First-principles data

| Formula | Symmetry | System | Theory | Remark | Result |
|---|---|---|---|---|---|
| Hg6S5Se | Cm | - | r2SCAN meta-GGA | - | volume per atom 26.8 Å³/atom |
| Sr2OTe | P4/nmm | bismuth-on-tellurium substitution (Bi_Te), 1/8 substitution | GGA-PBEsol | doubtful: differences from other cells or methods may come from unequal k-meshes, smearings or other settings | largest atomic spin magnetic moment 0.447 Bohr magnetons |
| In2AlBP4 | Amm2 | zinc-on-aluminum substitution (Zn_Al), 1/4 substitution | GGA-PBEsol | - | substitution energy 1.08 eV |
| Rb3LaCl6 (010) | C2/m | 16.0 Å thick film | AM05 | doubtful: it includes the strain energy of another functional's geometry | γ_surf 0.13 J m⁻² |
| Ni8Sn2Sb (001) | Immm | 10.9 Å thick film | N12 | - | electron work function 4.21 eV |
| Cu3Al | Pmmn | Au substituting for Cu (site 2 of 2), 1 in 24 | HSE06 hybrid DFT | - | average DOS within approximately ±0.4 eV of the Fermi level 0.255 states/eV per atom |
| Ca2TiIr3 | P6_3/mmc | manganese-on-titanium substitution (Mn_Ti), 1/6 substitution | GGA-PBEsol | - | substitution energy 1.33 eV |
| Fe2CuAl3 | P4/mmm | - | v2-sregTM | - | calculated energy gap 0.00 eV |
| B2 cesium hydride (110) | - | 15.8 Å thick film | HSE06 hybrid DFT | doubtful: the cell, or its vacuum, may be too small for this result | conduction band minimum below the vacuum level 0.64 eV |
| Hg2NiTeO6 | R-3 | - | PBEsol+DMFT | not the ground state | largest paramagnetic-state d-shell local moment at long times 1.865 Bohr magnetons; highest instantaneous on-site magnetic moment of the d electrons 1.903 Bohr magnetons |
| IrIn2O6 | Pnnm | - | HISS+SOC | - | calculated energy gap 0.00 eV |
| α-UO3 | P-3m1 | (10-10) surface, 19.5 Å film | rVV10+U | - | ionization energy 7.57 eV |